Computed values

orthorhombic yttrium indium oxide, (121) facet by r2SCAN+rVV10 (remark: about 0.8 eV less on a face of like energy) -> ionization energy (IE) calculated with a semilocal XC functional 6.80 eV, electron affinity (semilocal DFT) 3.35 eV